{"compound": "TlAuP2(11-20) surface", "space_group": "R3m, #160", "system": "4.0 Å film", "method": "PBE+D3", "remark": "doubtful: it includes the strain energy of another functional's geometry", "surface energy [J m-2]": 0.58}
{"compound": "CaCu2Si2(1 0 0) surface", "space_group": "I4/mmm, #139", "system": "6.1 Å film", "method": "MACE-MPA-0 (machine-learned potential)", "surface energy [J m-2]": 1.14}
{"compound": "CdHgZnTe3(0 1 0) surface", "space_group": "Imm2, #44", "system": "9.0 Å film", "method": "WC", "remark": "doubtful: it includes the strain energy of another functional's geometry", "surface energy [J m-2]": 0.27}
{"compound": "TaNbWC3", "space_group": "I4mm", "system": "(110) surface, 4.4 Å film", "method": "PET-MAD-S 1.6 (machine-learned potential)", "surface energy [J m-2]": 1.47}
{"compound": "NbRu2Ti(1 1 0) surface", "space_group": "Fm-3m, #225", "system": "6.6 Å film", "method": "r2SCAN", "remark": "doubtful: it includes the strain energy of another functional's geometry", "surface energy [J m-2]": 2.28}
{"compound": "WGeSi(1 1 0) surface", "space_group": "I4mm, #107", "system": "6.9 Å film", "method": "PET-OMat-S (machine-learned potential)", "surface energy [J m-2]": 1.74}
{"compound": "Al2PAs(11-20) surface", "space_group": "R-3m, #166", "system": "9.1 Å film", "method": "MACE-MPA-0 (machine-learned potential)", "surface energy [J m-2]": 0.74}
{"compound": "body-centered tetragonal indium(1 0 1) surface", "system": "16.6 Å film", "observed": "In (I4/mmm): mean surface energy 0.63 J/m² (generally measured just below melting point)", "method": "PBE", "surface energy [J m-2]": 0.30}
{"compound": "MnNiSeTe(11-20) surface", "space_group": "P3m1, #156", "system": "5.8 Å film", "method": "PBEsol", "remark": "doubtful: it includes the strain energy of another functional's geometry", "surface energy [J m-2]": 0.46}
{"compound": "HfSe(11-20) surface", "space_group": "P-6m2, #187", "system": "3.5 Å film", "method": "LDA", "remark": "doubtful: it includes the strain energy of another functional's geometry", "surface energy [J m-2]": 1.49}
{"compound": "nickeline (NiAs)", "space_group": "P63/mmc", "system": "(11-20) surface, 5.4 Å film", "method": "PBE", "remark": "doubtful: it includes the strain energy of another functional's geometry", "surface energy [J m-2]": 1.02}
{"compound": "HfPtSi(0 1 0) surface", "space_group": "Pnma, #62", "system": "5.8 Å film", "method": "PBEsol", "surface energy [J m-2]": 2.51}